Computed values

orthorhombic AlGaP2S8 in No. 16 by r²SCAN and r²SCAN+rVV10 (remark: signs depend on the cell's orientation) -> electrooptic constant r52 0.33 pm/V, electrooptic constant r41 0.17 pm/V, electrooptic constant r63 -0.02 pm/V
AuPS2 in Pm by r²SCAN and r²SCAN+rVV10 (remark: signs depend on the cell's orientation) -> electrooptic constant r42 -4.48 pm/V, electrooptic constant r31 -2.87 pm/V, electrooptic constant r53 -1.95 pm/V, electrooptic constant r11 1.70 pm/V, electrooptic constant r23 -0.79 pm/V, electrooptic constant r62 -0.69 pm/V
hexagonal Ga12BaO19 in No. 186 by r²SCAN (remark: signs depend on the cell's orientation) -> electrooptic constant r33 1.79 pm/V, electrooptic constant r13 0.35 pm/V, electrooptic constant r51 -0.03 pm/V
tetragonal Ga3CuP2Se2 in No. 115 by r²SCAN (remark: signs depend on the cell's orientation) -> electrooptic constant r51 -2.48 pm/V, electrooptic constant r13 -2.43 pm/V
tetragonal MoY2SiO8 in No. 82 by r²SCAN (remark: signs depend on the cell's orientation) -> electrooptic constant r41 -2.84 pm/V, electrooptic constant r63 -2.17 pm/V, electrooptic constant r51 1.58 pm/V, electrooptic constant r13 1.23 pm/V
ZnAlPS in R3m by r²SCAN (remark: signs depend on the cell's orientation) -> electrooptic constant r33 -1.09 pm/V, electrooptic constant r22 1.09 pm/V, electrooptic constant r51 1.01 pm/V, electrooptic constant r13 0.93 pm/V
Zn4TeSe3 in P-43m by r²SCAN and r²SCAN+rVV10 (remark: signs depend on the cell's orientation) -> electrooptic constant r41 2.48 pm/V
monoclinic Al7InN8 in No. 8 by r²SCAN (remark: signs depend on the cell's orientation) -> electrooptic constant r11 2.01 pm/V, electrooptic constant r21 -0.78 pm/V, electrooptic constant r31 -0.75 pm/V, electrooptic constant r62 -0.51 pm/V, electrooptic constant r53 -0.51 pm/V, electrooptic constant r23 -0.10 pm/V
trigonal AlSiCN in No. 156 by r²SCAN (remark: signs depend on the cell's orientation) -> electrooptic constant r33 -1.39 pm/V, electrooptic constant r22 0.50 pm/V, electrooptic constant r13 0.31 pm/V, electrooptic constant r51 0.13 pm/V
monoclinic NbTlOBr4 in No. 5 by r²SCAN and r²SCAN+rVV10 (remark: signs depend on the cell's orientation) -> electrooptic constant r41 -1.78 pm/V, electrooptic constant r52 -0.05 pm/V
orthorhombic Al4ZnCa3O10 in No. 29 by r²SCAN (remark: signs depend on the cell's orientation) -> electrooptic constant r33 -0.23 pm/V, electrooptic constant r51 0.18 pm/V, electrooptic constant r13 -0.17 pm/V, electrooptic constant r23 0.17 pm/V, electrooptic constant r42 0.07 pm/V
HfTiO4 in P1 by r²SCAN (remark: signs depend on the cell's orientation) -> electrooptic constant r53 0.89 pm/V, electrooptic constant r31 0.81 pm/V, electrooptic constant r13 -0.47 pm/V, electrooptic constant r21 -0.45 pm/V, electrooptic constant r63 0.43 pm/V, electrooptic constant r41 0.43 pm/V